Calculated properties

Within PBEsol on r2SCAN+rVV10 geometries, a shorted metal-ferroelectric-metal structure of Pca2_1 Hf₀.₅Zr₀.₅O₂(001) with W(110) as top and bottom electrodes (8 cation planes thick, ordered alloy, bcc W strained to fit the film, abrupt single-domain model, polarization counted from cubic fluorite, with Y in place of all the outermost cations and 1/2 O removed for each outermost cation at its top interface, at the top electrode) (remark: the same calculation in r2SCAN+rVV10 missed its lab check; includes any change in the interface's bonding) is found to have an electron barrier change ΔΦn upon polarization switching (away from the electrode minus toward it) of 1.43 eV.